Within PBEsol, the (100) surface of Rb2NbO3F (I4mm) (8.0 Å film) is found to have an electron affinity χ of 1.24 eV.

Within r2SCAN, the (010) surface of Pb4SnS4Se (Cm) (4.2 Å film) is found to have an electron affinity χ of 3.05 eV.

The (11-20) surface of trigonal Cs2SiH6 (P-3m1, #164) (8.6 Å thin film) was studied in HSE06, where its electron affinity χ equals 1.77 eV.

Within r²SCAN+rVV10, a neutral Pt vacancy in a sheet of MnPt3O8 (36-atom cell) (remark: not the ground state) is found to have an electron affinity χ of 7.56 eV.

Within HISS, the (100) surface of tetragonal MgCd4Se5 (I-4, #82) (14.4 Å thin film) is found to have an electron affinity χ of 4.65 eV.

Within TASK, the (11-20) surface of trigonal LaMnSbO6 (P312, #149) (5.1 Å thin film) is found to have an electron affinity χ of 5.09 eV.

The (101) surface of Pr2O2Te (I4/mmm) (3.8 Å film) was studied in r2SCAN, where its electron affinity χ equals 2.60 eV.

Within HSEsol+SOC, the (010) surface of orthorhombic Cs2PdTe2 (Immm, #71) (12.3 Å thin film) is found to have an electron affinity χ of 3.37 eV.

The (100) surface of In2GaPSb2 (I-4m2) (4.4 Å film) was studied in r²SCAN+SOC, where its electron affinity χ equals 3.86 eV.

Within PBEsol, the (010) surface of monoclinic MgLu2TiO6 (P21/c, #14) (5.5 Å thin film) is found to have an electron affinity χ of 2.52 eV.

The (11-20) surface of rhombohedral CaSnO3 (calcium metastannate) (R-3, #148) (11.0 Å thin film) was studied in r2SCAN, where its electron affinity χ equals 3.63 eV.

The (100) surface of Ruddlesden-Popper Rb3Cd2Cl7 (7.8 Å thin film) was studied in vdW-DF3-opt1, where its electron affinity χ equals 3.62 eV.

The (001) surface of PaCl4 (I41/amd) (9.4 Å film) was studied in HISS, where its electron affinity χ equals 3.58 eV.

The (001) surface of monoclinic KGaSe2 (C2/c, #15) (5.4 Å thin film) was studied in PBEsol, where its electron affinity χ equals 2.70 eV.

Within r²SCAN+rVV10, the (11-20) surface of trigonal GaB3N3P (P3m1, #156) (4.3 Å thin film) is found to have an electron affinity χ of 4.46 eV.

The (100) surface of tetragonal K2CdSiTe4 (I-42m, #121) (4.2 Å thin film) was studied in LDA, where its electron affinity χ equals 3.56 eV.

A (0001) film of Li2NiO2 (about 10 Å thick, with Cu for the outermost Li) was studied in HSE06 (remark: doubtful), where its electron affinity χ equals 3.51 eV.

The (11-20) surface of trigonal CaBi2O6 (P-31m, #162) (5.5 Å thin film) was studied in LDA, where its electron affinity χ equals 6.56 eV.

The (11-20) surface of rhombohedral LaTlSeTe (R3m, #160) (4.5 Å thin film) was studied in rSCAN, where its electron affinity χ equals 2.75 eV.

A sheet of ZrTi3Te8 was studied in HISS, where its electron affinity χ equals 4.82 eV.

Within r2SCAN, the (010) surface of monoclinic BaCF (C2/m, #12) (8.7 Å thin film) is found to have an electron affinity χ of 0.91 eV.

Within HISS, the (11-20) surface of trigonal MgCd2ZnSe4 (P3m1, #156) (8.4 Å thin film) is found to have an electron affinity χ of 3.67 eV.

The (11-20) surface of trigonal NaGeBiTe3 (P3m1, #156) (6.5 Å thin film) was studied in r2SCAN, where its electron affinity χ equals 4.05 eV.

Within r2SCAN, the (010) surface of monoclinic Fe2Nb2O7 (C2/m, #12) (4.0 Å thin film) is found to have an electron affinity χ of 4.10 eV.